Calculated properties

Compound & Space group & Case & Method & Result \\
\hline
Co$_2$VTaSi$_2$ & Pmn2$_1$, no. 31 & - & DFT (r2SCAN) & shear elastic modulus 137 GPa; elastic modulus 341 GPa \\
ordered BaHf$_{0.5}$Zr$_{0.5}$O$_3$ & Fm$\bar{3}$m, no. 225 & - & DFT (r2SCAN) & formation enthalpy -3.64 eV/atom \\
Er3BiMgSe3 & Pm-3m & - & r2SCAN+rVV10 & D$_{calc}$ 8.15 g/cc; ΔE vs. competing phases 150 meV/atom; DOS at the Fermi level 0.34 per eV per atom \\
MgLiO & P$\bar{3}$m1, no. 164 & (0001)-oriented surface & DFT (r2SCAN) & workfunction 3.58 eV \\
MoSi2 & P6222 & temperature: 300 & Boltzmann equation in r2SCAN & average phonon broadening relative to mode frequency at 300 K from the BTE with the r2SCAN functional 0.33 %; fractional contribution of intermode tunnelling to κ$_{ph}$ at T = 300 K from the phonon Boltzmann equation in r2SCAN 3.40 % \\
SiPF$_7$ & P1, no. 1 & (10$\bar{1}$)-oriented surface & r2SCAN+rVV10 & γ$_{surf}$ 0.11 J/m^2 \\
Ge3O3N2 & Cmc21 & - & hybrid DFT (HSE06) & calculated VBM–CBM gap 3.55 eV \\
MgNiTiO(PO4)2 & Pnma & - & r2SCAN+U & formation enthalpy -2.63 eV/atom \\
magnesium dimolybdate (MgMo$_2$O$_7$) & Pa$\bar{3}$, no. 205 & - & DFT (r2SCAN) & D$_{calc}$ 3.06 g/cc; ΔE vs. competing phases 18 meV/atom; atomisation energy per atom 5.59 eV/atom \\
Ti$_2$NiO$_5$ & Cmcm, no. 63 & - & HSE06, on the structure from r2SCAN+U, of the electrons alone, at long wavelengths & linear birefringence 0.105; optical refractive index 2.193 \\
Os$_3$Mo & Pmm2, no. 25 & - & DFT (r2SCAN) & average volume per atom 14.4 Å^3/atom \\
Pb$_3$TlSr$_4$ & Im$\bar{3}$m, no. 229 & - & DFT (r2SCAN) & formation enthalpy -0.62 eV/atom \\